Calculated properties

## RuSi (ruthenium monosilicide) (Pm-3m), vacancy-mediated Ir diffusion, on the Si sublattice, in a pair with one Si vacancy
PBEsol on r²SCAN geometries results
remark: the same calculation in r2SCAN missed its lab check; an upper bound
activation energy of diffusion at a fixed vacancy concentration: 1.72 eV

## the reaction MoCp2Cl2* → MoCpCl2* + (Cp)* on Mo(110) precovered with 9.1 CO per nm², 1.75 nm² cell
harmonic transition-state theory on r²SCAN+rVV10//rev-vdW-DF2 results
remark: the same calculation in rev-vdW-DF2 missed its lab check on clean surfaces' barriers; the barrier may be far too high, as the path may not begin at the reactant's lowest pose; any barrier to entering the layer is left out; no saddle, and the path may rise further; may be too fast, as any rise to the separated fragments isn't counted
log10 of the reaction probability per collision from the gas (300 °C, if the layer doesn't block it): 0.0